PBE0-D3(BJ)//ωB97X-D3(BJ) predicts that the gas-phase ion-pair formation e⁻ + SiMeBr3 → SiMeBr2⁺ + Br⁻ + e⁻ (remark: not checked against measurements) has a thermochemical threshold Eth(0 K) of 7.82 eV.
B2GP-PLYP-D3(BJ)//ωB97X-D3(BJ) predicts that CoOF2 → CoF2 + O (gas phase) (remark: not checked against measurements) has a bond cleavage energy at 0 K of 2.42 eV.
HSE06 on r2SCAN geometries gives a Zn atom (bonded to 4 O at 1.94 to 1.99 Å) in amorphous In-Ga-Zn-O (In:Ga:Zn = 3:1:2) (pristine, quenched model 3) (remark: such values missed their lab check; a learned potential made the glass) a ⁶⁷Zn quadrupole coupling constant (C_Q) of -8.5 MHz.
r2SCAN+rVV10 predicts that polar orthorhombic HfO2 (space group 29) with cation-site Ba at 3.12% and compensating O vacancies on 1.56% of the O sublattice ((001) film, equibiaxial strain +3%, one SQS realization, cell contents Hf31BaO63) (remark: not checked against measurements) has a lattice constant a of 5.410 angstrom, a b of 5.170 angstrom and a c-axis lattice parameter of 4.997 angstrom.
scalar-relativistic MP2 gives an isolated neutral H–S atom pair (state: lowest found, energy reference: free atoms) (remark: not checked against measurements) an interaction energy at a separation of 0.6 Å of 33.56 eV, an interaction energy at a separation of 0.7 Å of 17.53 eV, an interaction energy at a separation of 0.8 Å of 8.029 eV, an interaction energy at a separation of 0.9 Å of 2.454 eV, an interaction energy at a separation of 1 Å of -0.741 eV and an interaction energy at a separation of 1.1 Å of -2.481 eV.
r2SCAN+rVV10 predicts that the reaction AsH3(g) + Cl* → AsH2* + HCl(g) (exchange with a surface group; the two bonds swap partners) at a surface Si atom on Cl-covered Si(111) (1.15 nm² cell) has a ZPVE correction to ΔE‡ referenced to the adsorbed reactants of -0.01 eV, a ZPE correction to the TS energy (relative to separated reactants) of 0.01 eV, a zero-point correction to the adsorption energy of the unreacted molecule of 0.02 eV and a ΔZPVE from isolated reactants to isolated products of -0.01 eV.
r2SCAN+rVV10 gives a gain peak (mostly the O-H stretch of hydrogen-bonded OH bonded to Si) in the infrared difference spectrum (after less before, reacting groups only, field normal to the surface, 20 cm-1 line width) of the step O-MoCl4* + H2O → O-MoCl3(OH)* + HCl (earlier: MoCl5 binds at O-H and loses Cl as HCl) on (101) surface of α-cristobalite SiO2 with 4.9 Q³ silanols/nm² (cell covering 1.6 square nanometres) (remark: not checked against measurements; the product may have lower forms) an infrared intensity per cell of a single line as high as the gain peak of 110 km/mol.
r2SCAN+rVV10 gives a 6-atom W cluster on fluorinated α-Al2O3(0001), with 15.3 bridging F per nm² (lowest form found, unreacted with the surface) (remark: this method missed its lab check; rests on an intact structure that is metastable against reacting with the surface) an energy gain per atom on clustering of isolated adatoms (positive if clustering is favourable) of 4.15 eV, an E_f/atom, referenced to the bulk metal of 4.04 eV, an average energy per atom needed to remove all atoms of the cluster from the surface to vacuum as free atoms of 4.31 eV, a fragmentation energy into adsorbed clusters of 4 and 2 atoms of 7.88 eV and a fragmentation energy into adsorbed clusters of 3 and 3 atoms of 8.67 eV.